Simulation summary

We ran vdW-DF3-opt2 on HfZrPtS6 [P3m1] and found that its calculated smallest direct gap is 1.134 eV.

As measured, unstrained GeBi2Te4 (R-3m) has a band gap of 0.18 eV. When rhombohedral GeBi2Te4 [R-3m, rhombohedral] (+2% biaxial strain in the (10-10) plane) is calculated with LDA (VWN), the calculated smallest direct gap is 0.707 eV.

We ran HSE on monoclinic Cs2SnIClBr2 [Pm, monoclinic] and found that its calculated smallest direct gap is 1.218 eV.

When triclinic C7H5NO5 [P-1, triclinic] is calculated with M06-SX, the calculated smallest direct gap is 3.952 eV.